DFT results

Sr2Ir4ZnSn3 in P-4m2, neutral Ir-on-Sn antisite defect (4-fold site), 30-atom host supercell | r2SCAN+D3(BJ)-ATM | density of electronic states g(E) within roughly 0.4 eV on either side of the Fermi level: 0.450 states/eV per atom
ScInW2O8 in P-3m1 | HSE06 hybrid DFT | E_form: -2.33 eV atom⁻¹
Mg4SeSTe2 in I-4 | HSE06 hybrid DFT | average volume per atom: 28.6 Å³ per atom
V4SbSe8 in F-43m, (001) slab, 5.1 Å slab | DFT (PBEsol) | E_vac − EF: 4.79 eV
HfPdAu2 in Pmmn, (001) slab, 20.0 Å slab | HISS | theoretical band gap Eg: 0.00 eV
Mg2RuGa in P63/mmc, (10-10) surface, 7.5 Å film | r2SCAN meta-GGA | density of electronic states g(E) within roughly 0.2 eV on either side of the Fermi level: 0.434 states/eV per atom
TeI4 in P-1, substitutional Sb on the Te site, sublattice concentration 1/6 | rVV10 | a-axis lattice constant: 7.103 Å | unit-cell parameter b: 7.220 Å | unit-cell parameter c: 8.473 Å | average bond length at the dopant site (6 nearest neighbors): 3.061 Å | ΔV/V (per-atom volumes): -0.755 %
MnBeTe2 in Cm | DFT (PBEsol) (remark: not the ground state) | compression modulus: 50 GPa
brownmillerite-type Ca2Al2O5, substitutional Re on the Al site (4-fold site), sublattice concentration 1/8 | r2SCAN meta-GGA | net spin magnetisation per cell: 2 μ_B
BaSr2S3 in P-3m1 | SCAN+rVV10 | theoretical largest eigenvalue gap in the neighborhood of the Fermi level: 2.665 eV | theoretical HOMO-LUMO gap: 2.665 eV
PdGe3P2 in P1 | HSE06 hybrid DFT | average volume per atom: 18.5 Å³ per atom
Ti3VMn4 in P4/mmm, neutral vanadium-on-Mn antisite defect (8-fold site), vs. pure elements, 32 atoms/cell | r2SCAN meta-GGA (remark: doubtful: the cells may be in different spin or electronic states, so their differences needn't come from the stated change) | formation enthalpy: -1.07 eV
TiTa2Ru4Al in R-3m, (11-20) slab, 6.5 Å slab | r2SCAN+SOC | E_vac − EF: 4.70 eV
CuAuSn in I4/mmm, substitutional Pd on the Cu site, sublattice concentration 1/10 | r2SCAN meta-GGA | substitution energy: -0.69 eV
ordered GeS0.5Se1.5 in Cm, substitutional As on the Se site (site 3 of 3), x_As = 8.33% | r2SCAN+D3(BJ) | net spin magnetisation per cell: 1 μ_B | maximum local spin moment: 0.435 μ_B
Fe2Bi5O12 in P-1 | r2SCAN+rVV10 (remark: not the ground state; doubtful: the run may have ended in a false, metastable or unconverged electronic or spin state) | density of electronic states g(E) within roughly 0.4 eV on either side of the Fermi level: 0.192 states/eV per atom | degree of spin polarisation around EF: 13.26 % | maximum local spin moment: 2.852 μ_B
Sr2AgSn5 in I4mm, substitutional Ga on the Sn site (8-fold site), sublattice concentration 1/20 | DFT (PBEsol) | substitution energy: 0.23 eV
NiCo2Pt in P3m1 | HSE12s | density of electronic states g(E) within roughly 0.4 eV on either side of the Fermi level: 0.407 states/eV per atom | degree of spin polarisation around EF: -44.73 % | maximum local spin moment: 2.180 μ_B
BaPt2Sb2 in C2/m | DFT (PBEsol) | lowest ω_opt(Γ) (< 0 if imaginary): 22.48 1/cm
RbAmO2F2 in R-3m, (11-20) surface, 8.5 Å film | HSE06 hybrid DFT | maximum local spin moment: 3.527 μ_B
Sc2S2Se in Immm, Ti substituting for Sc, 1 in 18 | MACE-MPA-0 (machine-learned potential) | substitution energy: 1.64 eV
Pd2AgCuIn in R3m, neutral Ag-on-In antisite, 35-atom cell, from the pure elements | HSE06 hybrid DFT (remark: doubtful: it includes the strain energy of another functional's geometry) | formation enthalpy: -0.21 eV
MgRuCoSi in F-43m | DFT (PBEsol) | C44: 90.84 GPa | ν_VRH: 0.291 | polycrystalline longitudinal sound velocity: 6.688 km s⁻¹ | speed of sound (shear waves, polycrystal): 3.632 km s⁻¹ | Debye temperature from elastic constants: 524.2 K
Ti4TaAl5 in P2/m, neutral Ta-on-Ti antisite defect (next to 8 Al and 4 Ti), 30-atom host supercell | HSE06 hybrid DFT | density of electronic states g(E) within roughly 0.4 eV on either side of the Fermi level: 0.493 states/eV per atom
Ta5W4Pt in P4/mmm, (101) surface, 12.7 Å film | HSE12 | E_vac − EF: 3.89 eV
CaMgSn in P4/nmm, substitutional As on the Sn site, sublattice concentration 1/8 | vdW-DF2 (remark: doubtful: it includes the strain energy of another functional's geometry) | substitution energy: -0.52 eV
PuTe2 in P4/nmm | HSE06 hybrid DFT | magnetic moment per atom: 1.66 Bohr magnetons per atom
TaWS2Te2 in P-6m2, substitutional Nb on the Ta site, x_Nb = 11.1% | r2SCAN+D3(BJ) (remark: doubtful: the cells may differ in a second way, such as a distortion that only some of them made, so their differences needn't come from the stated change) | a-axis lattice constant: 3.411 Å | unit-cell parameter c: 13.21 Å | average bond length at the dopant site (6 nearest neighbors): 2.513 Å | ΔV/V (per-atom volumes): 0.188 %
ScZnSn in Pnma, (001) surface, 12.3 Å film | DFT (PBEsol) | E_vac − EF: 4.33 eV
TeSe2 in C2/m, 2D sheet, 1 monolayer | r2SCAN+rVV10 | conduction band minimum below the vacuum level: 3.82 eV
TiVMo2O10 in P4, substitutional Ta on the Mo site, sublattice concentration 1/4 | N12 | net spin magnetisation per cell: 1.001 μ_B | maximum local spin moment: 0.414 μ_B
MgAu8Ga2 in P-1 | HSE06 hybrid DFT | density of electronic states g(E) within roughly 0.4 eV on either side of the Fermi level: 0.215 states/eV per atom